Calculated properties

Cd3Ga3Te2SeI3 in P31m, #157 / BLYP+D3 / calculated smallest direct gap: 0.442 eV
Sr4Se3Te in I4/mmm, #139, using the Ba4Se3Te cell parameters / ωB97X / calculated smallest direct gap: 7.096 eV
ScAg3As2O8 in C2/m, #12, under uniaxial strain of +3% in the [010] direction / r2SCAN / calculated smallest direct gap: 1.666 eV
LaIrH6 in R-3m, #166, biaxially strained by +2.4% in the (11-20) plane, cell otherwise fixed / HSE06 / calculated smallest direct gap: 4.096 eV